## Zr2Ta2NbFe [C2/m]
BEEF-vdW results
energy of formation: -0.08 eV per atom

## Ti₂VFe [P4/mmm, no. 123], (110) surface, thickness t = 8.3 Å
DFT-PBEsol results
work function: 4.28 eV

## Mg₂Cd₂ZnS₅ [Cm, no. 8]
r2SCAN+SOC results
mean electron mass: 0.23 electron masses

## Hf₃ZrC₂Sn₂ [P3m1, no. 156], point defect Zr_Hf⁰ (site 2 of 3), pure-element reservoirs, 32-atom supercell
optPBE-vdW results
remark: doubtful: it includes the strain energy of another functional's geometry
defect formation energy: -0.09 eV

## Sc4PtPd2Zn [R-3m], Lu substituting for Sc (14-fold site), 1 in 16
DFT-PBEsol results
substitution energy: 0.04 eV

## Nb₅Si₃ [Fmmm, no. 69], point defect Ir_Si (10-fold site), 1 out of 12
DFT-HSE06 results
remark: doubtful
substitution energy: 1.31 eV

## IrNiCu₄ [P4/mmm, no. 123], (101) surface, thickness t = 10.1 Å
DFT-r2SCAN results
mean distance to the nearest neighbour: 2.471 Å
distance between the film's outermost nuclei: 8.943 Å
shortest distance between two atoms: 2.412 Å

## Y₂OsNiSi₂Ge₂ [Pm, no. 6]
DFT-r2SCAN results
lattice constant a: 4.101 Å
lattice constant b: 4.140 Å
lattice constant c: 8.645 Å
density: 7.314 g/cm³
mean distance to the nearest neighbour: 2.510 Å
mean distance from Ge to its 3 nearest neighbours: 2.395 Å

## Ti4Pt4GeSi3 [I-42m], Sb substituting for Si (site 2 of 2), 1 in 6
DFT-HSE06 results
remark: doubtful: it includes the strain energy of another functional's geometry
substitution energy: 1.52 eV

## TaNb₂ [I4/mmm, no. 139], (001) surface, thickness t = 19.7 Å
DFT (LDA) results
density of states within about 0.2 eV of the Fermi level: 1.310 states/eV per atom

## TiHg₂Cd [P4/mmm, no. 123], point defect V_Cd⁰, 32 atoms per supercell
DFT-r2SCAN results
density of states within about 0.4 eV of the Fermi level: 0.598 states/eV per atom
spin polarisation near the Fermi level: 0.20 %
net spin moment of the cell: 14.03 μB
largest spin moment on one atom: 1.516 μB

## Sb6S2Se4Te3 [P1], neutral S vacancy (site 1 of 2), 30-atom cell, from the pure elements
rev-vdW-DF2 results
defect formation energy: 1.93 eV

## Hf₃Te₂ [I4/mmm, no. 139]
DFT-HSE06 results
density of states within about 0.4 eV of the Fermi level: 0.399 states/eV per atom

## TiNbVIr, thin film exposing the (110) face, ≈13 Å thick, Ir → Pt substitution at the outermost Ir sites
optB88-vdW results
density of states within about 0.2 eV of the Fermi level: 0.842 states/eV per atom

## FrPbF₃ [Pm-3m, no. 221], point defect Al_Pb, 1 out of 7
DFT-r2SCAN results
lattice constant a: 4.756 Å
mean distance from the doped site to its 6 nearest neighbours: 1.830 Å
change in volume per atom: -5.968 %

## ordered Zr₀.₅Ti₁.₅Ge [I4mm, no. 107], point defect Nᵢ⁰, pure-element reservoirs, 30-atom supercell
DFT-r2SCAN results
defect formation energy: -0.88 eV

## YAu₂ [I4/mmm, no. 139], (001) surface, thickness t = 13.4 Å
vdW-DF3-opt2 results
surface energy: 1.43 J/m²

## Ta8ScV15 [R-3m]
DFT-r2SCAN results
lattice constant a: 10.04 Å
lattice constant c: 12.57 Å

## Ba3WO6 [C2/m]
DFT-HSE06 results
calculated band gap: 4.06 eV

## Pt3Au2Cu4 [C2/m], neutral Pt vacancy (next to 3 Au, 6 Cu and 3 Pt), 36-atom cell, from the pure elements
r2SCAN+SOC results
remark: doubtful: it includes the strain energy of another functional's geometry
defect formation energy: 1.03 eV

## CaAgZnSi₂ [I-4m2, no. 119]
r2SCAN-L results
density of states within about 0.4 eV of the Fermi level: 0.197 states/eV per atom

## PtPd₅As [P4/mmm, no. 123], point defect Al_As, 1 out of 4
DFT-HSE06 results
substitution energy: -0.79 eV

## Cd₃Zn₂S₂Te₃ [Imm2, no. 44], (100) surface, thickness t = 6.4 Å
DFT-PBEsol results
surface energy: 0.35 J/m²

## ZrTiSiGe [Pm], (010) surface, 5.5 Å film
DFT-PBEsol results
work function: 3.92 eV

## Sr₂Cu₂HfSe₅ [C2/m, no. 12], (010) surface, thickness t = 4.0 Å
DFT-HSE06 results
ionization potential: 5.76 eV

## Ba₂PN₃ [P-1, no. 2]
DFT-r2SCAN results
volume: 17.2 Å³ per atom

## Mn₂IrRh₂PtGa₂ [P-4m2, no. 115]
DFT-PBEsol results
net moment: 1.11 μB per atom

## Ba4Si3GeN8 [P-4]
TASK results
calculated band gap: 3.35 eV

## Hf5Te4 [I4/m], (110) surface, 22.5 Å film
DFT-HSE06 results
work function: 3.48 eV

## KCO2H [Cmcm], (100) surface, 5.8 Å film
MACE-MPA-0+D3(BJ) (machine-learned potential) results
surface energy: 0.38 J/m²

## CaZn₂GaAl [Imm2, no. 44], (100) surface, thickness t = 12.2 Å
optB86b-vdW results
remark: doubtful: it includes the strain energy of another functional's geometry
surface energy: 1.19 J/m²

## Pb₂O₃ [Pnma, no. 62], (001) surface, thickness t = 11.7 Å
DFT-HSE06 results
remark: doubtful: the cells may differ in a second way, such as a distortion that only some of them made, so their differences needn't come from the stated change
calculated band gap: 2.12 eV